DFT results

* interstitial H in amorphous InGaZnO4 of low density (5.53 g/cm³), mean over samples: DD-PBE0 + transition-state theory with r²SCAN prefactors (remark: a learned potential made the glass; the activation energy is too high, to judge by measurements) base-10 logarithm of the defect diffusivity in cm²/s at 100 °C in the +1 charge state -19.3, base-10 logarithm of the defect diffusivity in cm²/s at 200 °C in the +1 charge state -15.5, base-10 logarithm of the defect diffusivity in cm²/s at 300 °C in the +1 charge state -13.1, base-10 logarithm of the defect diffusivity in cm²/s at 400 °C in the +1 charge state -11.4